Crystal, Space group, Theory, Result
CaPb2PtO6, Cmmm, r2SCAN, mean Bader atomic volume of calcium 12.0 Å³; mean Bader atomic volume of lead 14.9 Å³; mean Bader atomic volume of platinum 19.4 Å³; mean Bader atomic volume of oxygen 13.3 Å³
Zr2RhPt3Si4, P-4m2, r2SCAN, interband ε_2 at 0.5 eV 15; interband ε_2 at 0.75 eV 24; interband ε_2 at 1 eV 22; interband ε_2 at 1.25 eV 25; interband ε_2 at 1.5 eV 28; interband ε_2 at 2 eV 24
AsF5, P6_3/mmc, r2SCAN+rVV10, in-plane (ab) electron effective mass 0.84 mₑ; electron mass parallel to the c-axis 0.82 mₑ
LaRuGeN, P4/nmm, r2SCAN, lanthanum 5d density of states at the Fermi energy per eV per lanthanum atom 0.23; lanthanum 4f density of states at the Fermi energy per eV per lanthanum atom 0.040; ruthenium 4d density of states at the Fermi energy per eV per ruthenium atom 0.82; germanium 4s density of states at the Fermi energy per eV per germanium atom 0.022; germanium 4p density of states at the Fermi energy per eV per germanium atom 0.085; nitrogen 2p density of states at the Fermi energy per eV per nitrogen atom 0.051
Ba3MgSi2O8, P-3, r2SCAN, rigidity modulus 55.2 GPa; Young's modulus (Y) 140 GPa; negative ratio of transverse to axial strain 0.27; calculated density 5.18 g/cm3; hydrostatic bulk modulus 101 GPa; A_U 0.39
LaScTe3, Pnma, r2SCAN+rVV10, normalized first moment of the occupied Te 5s projected density of states about the VBM -11.17 eV; Te 5p PDOS per atom integrated over occupied states 4.6; normalized first moment of the occupied Te 5p projected density of states about the VBM -2.79 eV
Sc2ZrN, Immm, r2SCAN, formation enthalpy -1.0 eV per atom
Cu2GaAl, Pmmn, r2SCAN, "Cu 3d PDOS per atom integrated over occupied states 9.7; copper 3d band centre (filled states only, Fermi level at zero) -4.13 eV; Ga 4s PDOS per atom integrated over occupied states 1.1; gallium 4s band centre (filled states only, Fermi level at zero) -7.68 eV; Ga 4p PDOS per atom integrated over occupied states 2.7; gallium 4p band centre (filled states only, Fermi level at zero) -4.60 eV"